ordered Cd₁.₅Zn₁.₅P₂ (space group P-42m) / PET-OMat-S (machine-learned potential) / lowest q = 0 optical phonon frequency ν_opt (minus sign if imaginary): -52.94 1/cm
ordered Ge₀.₅Si₀.₅O₂ (space group Cmmm), -1.2% uniaxial deformation along [100] / r2SCAN meta-GGA / lowest q = 0 optical phonon frequency ν_opt (minus sign if imaginary): 191.0 1/cm / mean electronic dielectric constant ε∞: 3.602
rhombohedral Sb (space group R-3m) / PBE+D3 / lowest q = 0 optical phonon frequency ν_opt (minus sign if imaginary): 103.1 1/cm
ordered Sn₀.₂Si₀.₃Ge₀.₅ (space group R3m) / PET-OMat-S (machine-learned potential) / lowest q = 0 optical phonon frequency ν_opt (minus sign if imaginary): 35.15 1/cm
ordered In₀.₅Al₀.₅P₀.₅Sb₀.₅ (space group P-4m2) / r2SCAN meta-GGA / lowest q = 0 optical phonon frequency ν_opt (minus sign if imaginary): 49.72 1/cm
NbWS₄, nanosheet / MACE-MPA-0 (machine-learned potential) / lowest q = 0 optical phonon frequency ν_opt (minus sign if imaginary): 103.9 1/cm
L10 TiGa / GGA-PBEsol / lowest q = 0 optical phonon frequency ν_opt (minus sign if imaginary): 202.4 1/cm
fluorite-type AuAl₂, +1% uniaxial deformation along [111] / optB88-vdW / lowest q = 0 optical phonon frequency ν_opt (minus sign if imaginary): 206.9 1/cm
Co₄NiRuCu₂ (space group P2/m) / PET-OMat-S (machine-learned potential) / lowest q = 0 optical phonon frequency ν_opt (minus sign if imaginary): 88.46 1/cm
NbMo (space group Cmmm), -1.5% biaxial strain in the (100) plane / PET-OMat-S (machine-learned potential) / lowest q = 0 optical phonon frequency ν_opt (minus sign if imaginary): 189.3 1/cm
L12 Pt₃Ni / PET-OMat-S (machine-learned potential) (remark: not the ground state) / lowest q = 0 optical phonon frequency ν_opt (minus sign if imaginary): 110.4 1/cm
ordered Ge₀.₂₅Si₀.₇₅ (space group P-4m2), -4.5% equibiaxial strain in (001) / PET-OMat-S (machine-learned potential) / lowest q = 0 optical phonon frequency ν_opt (minus sign if imaginary): 114.2 1/cm
CaMg₂Bi₂ (space group P-3m1), +0.5% uniaxial deformation along [1-100] / PET-OMat-S (machine-learned potential) / lowest q = 0 optical phonon frequency ν_opt (minus sign if imaginary): 52.01 1/cm
Fe2CoNi (space group P3m1) / MACE-MPA-0 (machine-learned potential) / lowest q = 0 optical phonon frequency ν_opt (minus sign if imaginary): 67.78 1/cm
MnFeAlSb (space group P2₁) / SevenNet-0 (machine-learned potential) / lowest q = 0 optical phonon frequency ν_opt (minus sign if imaginary): 79.16 1/cm
SnGe₄Si (space group P3m1), -0.75% equibiaxial strain in (11-20) / MACE-MPA-0 (machine-learned potential) / lowest q = 0 optical phonon frequency ν_opt (minus sign if imaginary): 51.39 1/cm